Compound  Symmetry  Case  Method  Remark  ΔE_sub [eV]
Ta2Se  P4/nmm  Zr substituting for Ta (14-fold site), 1 in 16  rev-vdW-DF2  -  0.08
Sr₃ZnN  R-3m, #166  Mg-on-Zn substitution, 1 out of 7  DFT-HSE06  -  0.21
mitrofanovite Pt₃Te₄  -  Ag-on-Pt substitution (next to 3 Pt and 3 Te), 1 out of 12  DFT-HSE06  doubtful: it includes the strain energy of another functional's geometry  1.51
Ca2RuIrSn4  Amm2  Fe substituting for Ir, 1 in 4  r²SCAN+rVV10  doubtful: it includes the strain energy of another functional's geometry  1.64
Nb₂AsP  C2, #5  Si-on-P substitution (site 2 of 2), 1 out of 9  DFT-PBEsol  -  1.47
Ti5Sn3  P63/mcm  Lu substituting for Sn, 1 in 12  DFT-HSE06  -  3.02
RuO₂  Pa-3, #205  Br-on-O substitution, 1 out of 16  DFT-PBEsol  -  4.59
MgPt3O6  Cmmm  Sc substituting for Mg, 1 in 4  DFT-r2SCAN  -  -1.91
In₂S₃  R-3c, #167  Fe-on-In substitution, 1 out of 16  DFT-PBEsol  doubtful: two programs disagree under PBEsol  1.54
MgSnPAs  I2₁2₁2₁, #24  In-on-Mg substitution, 1 out of 10  DFT-HSE06  doubtful: it includes the strain energy of another functional's geometry  1.47
Ga2SeTe2  Cm  Bi substituting for Te, 1 in 14  optB88-vdW  doubtful: it includes the strain energy of another functional's geometry  1.12
Tl₂Hg₃Se₄  C2/c, #15  P-on-Se substitution (site 1 of 2), 1 out of 16  SG4  doubtful: it includes the strain energy of another functional's geometry  1.54
rock-salt ScN  Fm-3m  Ge substituting for Sc, 1 in 27  optPBE-vdW  doubtful: it includes the strain energy of another functional's geometry  5.65
KAs₄O₆Br  P6/mmm, #191  Sn-on-As substitution, 1 out of 12  DFT-PBEsol  -  0.56
SrLa₂Ag  P4mm, #99  Y-on-Sr substitution, 1 out of 8  BEEF-vdW  doubtful: it includes the strain energy of another functional's geometry  0.25
Be₂HgZn₃Te₆  Cm, #8  Cl-on-Te substitution (site 6 of 6), 1 out of 18  r²SCAN+SOC  doubtful: it includes the strain energy of another functional's geometry  0.85
V2Pt3  I4/mmm  Pd substituting for Pt (next to 8 Pt and 4 V), 1 in 15  DFT-r2SCAN  -  0.43
SrLa₂Sn₂  P4/mbm, #127  In-on-Sn substitution, 1 out of 12  DFT-HSE06  -  0.79
ScMnFe₄  F-43m, #216  Al-on-Fe substitution, 1 out of 16  DFT-HSE06  -  -0.90
BaNiO₃  P6₃mc, #186  Rb-on-Ba substitution, 1 out of 6  PET-MAD-S 1.6+D3(BJ) (machine-learned potential)  doubtful  4.34
Mg₃Sn₂ZnO₆  Pm, #6  F-on-O substitution (next to 1 Mg and 3 Sn), 1 out of 24  rVV10  -  -0.12
ScGa₅Al₂N₈  Cm, #8  Sn-on-Ga substitution (site 5 of 5), 1 out of 10  r²SCAN+rVV10  -  3.34
Ba₂RuIrGa₆  Fm-3m, #225  Al-on-Ga substitution, 1 out of 24  DFT-HSE06  -  -0.01
InGaSe₂  P-6m2, #187  Mg-on-Ga substitution (next to 1 In and 3 Se), 1 out of 12  GAM  doubtful: it includes the strain energy of another functional's geometry  0.43